First-principles data

Q: What does BEEF-vdW give for arsenic substituting for sulfur (site 4 of 4) in Sn3TaS8 (space group P-3m1, trigonal) (substitution level 1/24) (remark: doubtful: it includes the strain energy of another functional's geometry)?
A: The ΔE_sub is 1.96 eV.